First-principles data

Formula  Symmetry  Method  Result
AlAsCd₂S₂  R3m, #160  r2SCAN+rVV10  density ρ 4.47 g/cm3; ΔE vs. competing phases 39 meV per atom; cohesion energy 3.31 eV per atom
Cr₂Ga₃Si  P4/mmm, #123  r2SCAN  net spin moment 0.00 μ_B/atom
MgSe₄V₂  C2/m, #12  r2SCAN+rVV10  average volume per atom 20.5 A^3/atom
Co₈Hf₂In₃Ti₃ (210)  Pm3̄m, #221  r2SCAN  surface energy per unit area 2.26 J m-2
Fe₃Pd  Fm3̄m, #225  r2SCAN  G 68 GPa; elastic modulus 180 GPa
BTe  P3̄m1, #164  r2SCAN+rVV10  net spin moment 0.00 μ_B/atom
AuSbTeSe  P3m1  r2SCAN+rVV10  average volume per atom 28.1 A^3/atom
Au₃GaO₄  Cmmm, #65  r2SCAN  average volume per atom 13.3 A^3/atom